Formula & Symmetry & System & Method & Remark & Theoretical bandgap energy [eV] \\
\hline
AlZnNi$_{4}$Ti$_{2}$ & P-3m1 & -1.2% uniaxial strain along [1-100] & HISS & - & 0.00 \\
GaMn$_{6}$ZrSi$_{5}$ & P-6m2 & - & HISS & - & 0.00 \\
GaBN$_{2}$ & Aem2 & at 4 GPa & GLLB-SC & - & 4.25 \\
InSn$_{4}$AuSb$_{4}$ & P2 & - & r²SCAN & - & 0.00 \\
Pb$_{3}$SnIn$_{2}$Fe$_{6}$ & Imm2 & - & HSE12 & not the ground state & 0.00 \\
Sc4TeSe5 & C2 & - & LDA & - & 0.65 \\
PtPdTa$_{6}$ & Pm-3 & - & HSE06 & - & 0.00 \\
K$_{3}$SbO$_{4}$ & P-43n & -4.5% biaxial strain in the (001) plane & LDA & - & 2.68 \\
Cu2CdGeTe4 & I-4 & -1.5% biaxial strain in the (001) plane & r²SCAN & - & 0.00 \\
SnTi$_{2}$SSe$_{5}$ & P3m1 & on the lattice of Hf2SnSSe5 & rev-vdW-DF2 & doubtful: the gap is so narrow that the bands may be crossed or inverted & 0.05 \\
PdCaSi & P2$_{1}$/c & - & HSE12s & - & 0.00 \\
Sn$_{2}$AgCa & P4/nmm & - & HSE06 & - & 0.00 \\